First-principles data

ZrSr2F8 (#121)
functional: DFT-r2SCAN
Zr NQCC (absolute value): 37.4 MHz
highest Zr NQR frequency: 11.2 MHz

La3ZnN (R-3c)
functional: r2SCAN+rVV10
plasma frequency ω_p: 1.37 eV
√⟨v_F²⟩: 2.81 ×10⁵ m/s
interconnect figure of merit ρλ: 85.4 ×10⁻¹⁶ Ω m²
ω_p,min: 1.29 eV
largest principal plasma frequency: 1.52 eV
resistivity–mean free path product along the best axis: 83.6 ×10⁻¹⁶ Ω m²

Cu5Se2S2 (#8)
functional: DFT-r2SCAN
plasma frequency ω_p: 1.68 eV
√⟨v_F²⟩: 1.71 ×10⁵ m/s
interconnect figure of merit ρλ: 32.7 ×10⁻¹⁶ Ω m²
ω_p,min: 1.47 eV
largest principal plasma frequency: 1.79 eV
resistivity–mean free path product along the best axis: 28.9 ×10⁻¹⁶ Ω m²

Cu3AuZn2 (C2/c)
functional: DFT-r2SCAN
shortest Cu–Cu distance: 2.38 angstrom
first-neighbor distance r(Cu–Au): 2.53 angstrom
shortest Zn–Zn distance: 2.55 angstrom

PdRu2La6 (#12)
functional: DFT-r2SCAN
real part of the dielectric constant at a wavelength of 633 nm: 4.5
optical dielectric constant (imaginary part, 633 nm): 19

La2SrB18 (#123)
functional: DFT-r2SCAN
real part of the dielectric constant at a wavelength of 633 nm: 4.8
optical dielectric constant (imaginary part, 633 nm): 1.1

Sr4PdGa3 (Pmm2)
functional: DFT-r2SCAN
second-order elastic constant C11: 73.2 GPa
second-order elastic constant C12: 19.9 GPa
second-order elastic constant C13: 19.7 GPa
second-order elastic constant C22: 51.1 GPa
second-order elastic constant C23: 28.6 GPa
second-order elastic constant C33: 43.9 GPa

VTeI (P21/m)
functional: r2SCAN+rVV10
average Bader charge of V: 1.20 e
average Bader charge of Te: -0.68 e
average Bader charge of I: -0.52 e

InYBa2O5 (#36)
functional: DFT-r2SCAN
5p-projected electron count per Ba site in the occupied bands: 5.9
occupied Ba 5p band centre relative to the VBM: -10.44 eV
4d-projected electron count per Y site in the occupied bands: 1.3
occupied Y 4d band centre relative to the VBM: -1.72 eV
5s-projected electron count per In site in the occupied bands: 0.6
occupied In 5s band centre relative to the VBM: -4.45 eV

Ti8PtCu3 (P4/mmm)
functional: DFT-r2SCAN
formation energy from the elements: -0.26 eV/atom

Mg2IrGa3 (R-3m)
functional: DFT-r2SCAN
real part of the dielectric constant at a wavelength of 633 nm: -2.9
optical dielectric constant (imaginary part, 633 nm): 24

CuNi3La2Si4 (#115)
functional: DFT-r2SCAN
average atomic basin volume of lanthanum from Bader analysis: 19.8 Å3
average atomic basin volume of nickel from Bader analysis: 14.8 Å3
average atomic basin volume of copper from Bader analysis: 14.1 Å3
average atomic basin volume of silicon from Bader analysis: 16.2 Å3